Simulation summary

Compound & Functional & Remark & Insulator density [g/cm³] & Insulator's optical permittivity \\
\hline
GeO1.45N0.36/GaN interface & r2SCAN & a learned potential made the glass & 3.90 & 3.06 \\
Al0.8B0.2O0.6N0.6/GaN interface & r2SCAN & a learned potential made the glass & 2.78 & 3.29 \\